Computed values

Formula & System & Theory & Remark & ΔE_B(Co 2p3/2) relative to the substrate line [eV] & Initial-state component of the Co 2p3/2 binding energy shift with respect to the substrate line [eV] & Core-hole screening contribution to the Co 2p3/2 BE shift relative to the substrate signal [eV] \\
\hline
adsorbate-free Co(0001) & surface Co atom (bonded to H and 9 Co, and to Si of the adsorbate; 0.1 Å above the adsorbate-free surface's top heavy atom; one of 3 alike) beside reacted SiH3(NiPr2) (split into C6H15NSi (on Co) and 2 × H (on Co)), coverage 1.19 × 10¹⁴ cm⁻² & r2SCAN ΔSCF on r2SCAN+rVV10 geometries & its lab check passed, but had no case like this; other products may be lower; about the mean of a spin-split line & -0.04 & -0.15 & 0.11 \\
Si-terminated bare CoSi2(111) surface (outermost trilayer Si-Co-Si) & surface Co atom (bonded to 7 Si, and to Ti of the adsorbate; 0.5 Å below the adsorbate-free surface's top heavy atom) beside intact adsorbed TiF4, coverage 0.91 × 10¹⁴ cm⁻² & r2SCAN ΔSCF on r2SCAN+rVV10 geometries & its lab check passed, but had no case like this & 0.23 & 0.31 & -0.08 \\